DFT results

- pair of neutral Sc and Pb atoms in vacuum, lowest-lying state found, measured from the free-atom dissociation limit: scalar-relativistic MP2 (remark: not checked against measurements) interatomic potential energy U(r) at r = 0.45 Å 3183.9 eV, interatomic potential energy U(r) at r = 0.5 Å 2324.3 eV, interatomic potential energy U(r) at r = 0.6 Å 1313.4 eV, interatomic potential energy U(r) at r = 0.7 Å 763.9 eV, interatomic potential energy U(r) at r = 0.8 Å 462.7 eV, interatomic potential energy U(r) at r = 0.9 Å 292.9 eV
- pair of neutral Sr and Cd atoms in vacuum, lowest-lying state found, measured from the free-atom dissociation limit: scalar-relativistic MP2 (remark: not checked against measurements) interatomic potential energy U(r) at r = 1.8 Å 12.11 eV, interatomic potential energy U(r) at r = 2 Å 6.939 eV, interatomic potential energy U(r) at r = 2.2 Å 4.156 eV, interatomic potential energy U(r) at r = 2.4 Å 2.433 eV, interatomic potential energy U(r) at r = 2.6 Å 1.360 eV, interatomic potential energy U(r) at r = 2.8 Å 0.719 eV
- an isolated pair of neutral Y and Xe atoms, lowest electronic state found, relative to the separate atoms: scalar-relativistic CCSD(T) (remark: not checked against measurements) interatomic potential energy U(r) at r = 0.9 Å 408.5 eV, interatomic potential energy U(r) at r = 1 Å 276.3 eV, interatomic potential energy U(r) at r = 1.1 Å 192.3 eV, interatomic potential energy U(r) at r = 1.2 Å 135.9 eV, interatomic potential energy U(r) at r = 1.3 Å 96.83 eV, interatomic potential energy U(r) at r = 1.4 Å 69.55 eV
- pair of neutral Ca and La atoms in vacuum, lowest-lying state found, measured from the free-atom dissociation limit: scalar-relativistic PBE0 (remark: not checked against measurements) interatomic potential energy U(r) at r = 2 Å 4.277 eV, interatomic potential energy U(r) at r = 2.2 Å 1.875 eV, interatomic potential energy U(r) at r = 2.4 Å 0.756 eV, interatomic potential energy U(r) at r = 2.6 Å 0.045 eV, interatomic potential energy U(r) at r = 2.8 Å -0.345 eV
- pair of neutral He and Ag atoms in vacuum, lowest-lying state found, measured from the free-atom dissociation limit: scalar-relativistic CCSD(T) (remark: not checked against measurements) interatomic potential energy U(r) at r = 2.2 Å 0.302 eV, interatomic potential energy U(r) at r = 2.4 Å 0.182 eV, interatomic potential energy U(r) at r = 2.6 Å 0.109 eV, interatomic potential energy U(r) at r = 2.8 Å 0.063 eV
- pair of neutral Sb and Ba atoms in vacuum, lowest-lying state found, measured from the free-atom dissociation limit: scalar-relativistic Hartree-Fock (remark: not checked against measurements) interatomic potential energy U(r) at r = 0.35 Å 10160.9 eV, interatomic potential energy U(r) at r = 0.4 Å 7113.0 eV, interatomic potential energy U(r) at r = 0.45 Å 5105.5 eV, interatomic potential energy U(r) at r = 0.5 Å 3761.5 eV, interatomic potential energy U(r) at r = 0.6 Å 2092.6 eV, interatomic potential energy U(r) at r = 0.7 Å 1260.9 eV
- pair of neutral N and Bi atoms in vacuum, lowest-lying state found, measured from the free-atom dissociation limit: scalar-relativistic r²SCAN (remark: not checked against measurements) interatomic potential energy U(r) at r = 0.5 Å 952.1 eV, interatomic potential energy U(r) at r = 0.6 Å 538.2 eV, interatomic potential energy U(r) at r = 0.7 Å 317.1 eV
- pair of neutral Cr and Sr atoms in vacuum, lowest-lying state found, measured from the free-atom dissociation limit: scalar-relativistic CCSD(T) (remark: not checked against measurements) interatomic potential energy U(r) at r = 1.4 Å 21.90 eV, interatomic potential energy U(r) at r = 1.6 Å 10.15 eV, interatomic potential energy U(r) at r = 2 Å 3.317 eV, interatomic potential energy U(r) at r = 2.2 Å 1.741 eV, interatomic potential energy U(r) at r = 2.4 Å 0.753 eV, interatomic potential energy U(r) at r = 2.6 Å 0.157 eV
- pair of neutral Pd and Cs atoms in vacuum, lowest-lying state found, measured from the free-atom dissociation limit: scalar-relativistic ωB97M-V (remark: not checked against measurements) interatomic potential energy U(r) at r = 0.35 Å 9259.1 eV, interatomic potential energy U(r) at r = 0.4 Å 6432.8 eV, interatomic potential energy U(r) at r = 0.45 Å 4658.4 eV, interatomic potential energy U(r) at r = 0.5 Å 3453.2 eV, interatomic potential energy U(r) at r = 0.6 Å 1952.8 eV, interatomic potential energy U(r) at r = 0.7 Å 1135.0 eV
- an isolated pair of neutral Ge and Zr atoms, lowest electronic state found, relative to the separate atoms: scalar-relativistic CCSD(T) (remark: not checked against measurements) interatomic potential energy U(r) at r = 0.9 Å 230.8 eV, interatomic potential energy U(r) at r = 1 Å 149.9 eV, interatomic potential energy U(r) at r = 1.1 Å 98.22 eV, interatomic potential energy U(r) at r = 1.2 Å 64.49 eV, interatomic potential energy U(r) at r = 1.3 Å 42.16 eV, interatomic potential energy U(r) at r = 1.5 Å 17.32 eV
- pair of neutral Ga and Ta atoms in vacuum, lowest-lying state found, measured from the free-atom dissociation limit: scalar-relativistic ωB97M-V (remark: not checked against measurements) interatomic potential energy U(r) at r = 0.35 Å 7915.2 eV, interatomic potential energy U(r) at r = 0.4 Å 5339.2 eV, interatomic potential energy U(r) at r = 0.45 Å 3735.9 eV, interatomic potential energy U(r) at r = 0.5 Å 2683.8 eV, interatomic potential energy U(r) at r = 0.6 Å 1431.6 eV, interatomic potential energy U(r) at r = 0.7 Å 780.1 eV
- an isolated pair of neutral S and Zr atoms, lowest electronic state found, relative to the separate atoms: scalar-relativistic MP2 (remark: not checked against measurements) interatomic potential energy U(r) at r = 0.5 Å 1213.9 eV, interatomic potential energy U(r) at r = 0.6 Å 691.6 eV, interatomic potential energy U(r) at r = 0.7 Å 429.1 eV, interatomic potential energy U(r) at r = 0.8 Å 278.2 eV, interatomic potential energy U(r) at r = 0.9 Å 181.2 eV, interatomic potential energy U(r) at r = 1 Å 117.0 eV
- pair of neutral As and Os atoms in vacuum, lowest-lying state found, measured from the free-atom dissociation limit: scalar-relativistic Hartree-Fock (remark: not checked against measurements) interatomic potential energy U(r) at r = 0.35 Å 8612.2 eV, interatomic potential energy U(r) at r = 0.4 Å 5878.4 eV, interatomic potential energy U(r) at r = 0.45 Å 4146.0 eV, interatomic potential energy U(r) at r = 0.5 Å 2977.0 eV, interatomic potential energy U(r) at r = 0.6 Å 1555.3 eV, interatomic potential energy U(r) at r = 0.7 Å 861.6 eV
- pair of neutral Tc and Bi atoms in vacuum, lowest-lying state found, measured from the free-atom dissociation limit: scalar-relativistic PBE0 (remark: not checked against measurements) interatomic potential energy U(r) at r = 0.4 Å 8052.1 eV, interatomic potential energy U(r) at r = 0.45 Å 5630.0 eV, interatomic potential energy U(r) at r = 0.5 Å 4053.9 eV, interatomic potential energy U(r) at r = 0.6 Å 2256.8 eV, interatomic potential energy U(r) at r = 0.7 Å 1311.9 eV, interatomic potential energy U(r) at r = 0.8 Å 778.7 eV
- pair of neutral Cu and In atoms in vacuum, lowest-lying state found, measured from the free-atom dissociation limit: scalar-relativistic LDA (remark: not checked against measurements) interatomic potential energy U(r) at r = 2.2 Å -2.641 eV
- pair of neutral N and Lu atoms in vacuum, lowest-lying state found, measured from the free-atom dissociation limit: scalar-relativistic MP2 (remark: not checked against measurements; less sure, as one determinant describes the pair poorly) interatomic potential energy U(r) at r = 1 Å 39.65 eV, interatomic potential energy U(r) at r = 1.1 Å 21.63 eV, interatomic potential energy U(r) at r = 1.2 Å 11.08 eV, interatomic potential energy U(r) at r = 1.4 Å 0.686 eV